Calculated properties

Task: estimate the vdW-DF2 result for HfVSSe3 (space group P3m1).
Answer: electronic DOS in a window of about ±0.4 eV centered on the Fermi energy 0.444 states/eV per atom, spin polarization near the Fermi level 66.74 % and max. atomic spin moment ms 1.386 Bohr magnetons

Q: What does DFT-r2SCAN give for Ga4As2N3Sb3 (space group Cm) (remark: doubtful)?
A: The electronic DOS in a window of about ±0.4 eV centered on the Fermi energy is 0.213 states/eV per atom.

Task: estimate the DFT-PBEsol result for HfTi2Nb3C5N (space group Cm) (+2.25% shear deformation between [001] and [010]).
Answer: electronic DOS in a window of about ±0.4 eV centered on the Fermi energy 0.296 states/eV per atom, strain energy 4.104 meV atom⁻¹ and shear stress τ 5.406 GPa

Task: estimate the DFT-PBE result for Hf2ZrTaO8 (space group Amm2) (uniaxial strain ε = -4.5% along [010]) (remark: doubtful: the average over energy may be far from the value at the Fermi level itself, and can even change the other way).
Answer: electronic DOS in a window of about ±0.4 eV centered on the Fermi energy 0.318 states/eV per atom